| Formula | System | Method | Remark | Spin-up specific resistance [fΩ m²] | AR_↓ [fΩ m²] |
|---|---|---|---|---|---|
| symmetric Σ5 [001] tilt grain boundary on the (210) plane of CsCl-type NiAl containing Co in place of Al | GB solute coverage = 1.36 atoms nm⁻² | r²SCAN + Landauer transport | this method missed its lab check on pure metals' clean boundaries; what a magnetic solute adds depends strongly on the functional; the functionals differ on the solute's moment; may not be converged | 1.73 | 1.82 |